Calculations on GaSnO₂ (space group R-3m) with r²SCAN yield an interband contribution to ε_2 at 3 eV of 1.5 and an interband contribution to ε_2 at 5 eV of 3.3.

With r²SCAN, we obtain for Y₄Ga₅Si₂ (space group P2/m) an interband contribution to ε_2 at 3 eV of 15 and an interband contribution to ε_2 at 5 eV of 8.7.

Calculations on Y₃CuGe₃ (space group C2/m) with r²SCAN yield an interband contribution to ε_2 at 0.5 eV of 70, an interband contribution to ε_2 at 0.75 eV of 44, an interband contribution to ε_2 at 1 eV of 23, an interband contribution to ε_2 at 1.25 eV of 16, an interband contribution to ε_2 at 1.5 eV of 12 and an interband contribution to ε_2 at 2 eV of 17.

Calculations on BaCuF₆ (space group R-3m) with r²SCAN yield an interband contribution to ε_2 at 0.5 eV of 0.05, an interband contribution to ε_2 at 0.75 eV of 0.06, an interband contribution to ε_2 at 1 eV of 0.50, an interband contribution to ε_2 at 1.25 eV of 0.83, an interband contribution to ε_2 at 1.5 eV of 1.2 and an interband contribution to ε_2 at 2 eV of 1.6.

With r2SCAN+rVV10, we obtain for ThTe₂Cl₂ (space group C2/m) an interband contribution to ε_2 at 3 eV of 2.7 and an interband contribution to ε_2 at 5 eV of 4.2.

With r²SCAN, we obtain for LaIrAsO (space group P4/nmm) an interband contribution to ε_2 at 3 eV of 7.3 and an interband contribution to ε_2 at 5 eV of 6.3.

With r²SCAN, we obtain for EuCdSn (space group P63mc) an interband contribution to ε_2 at 0.5 eV of 15, an interband contribution to ε_2 at 0.75 eV of 15, an interband contribution to ε_2 at 1 eV of 13, an interband contribution to ε_2 at 1.25 eV of 11, an interband contribution to ε_2 at 1.5 eV of 14 and an interband contribution to ε_2 at 2 eV of 34.

Calculations on Ba₂Mg₆Ag₃ (space group P-62m) with r²SCAN yield an interband contribution to ε_2 at 3 eV of 3.8 and an interband contribution to ε_2 at 5 eV of 2.0.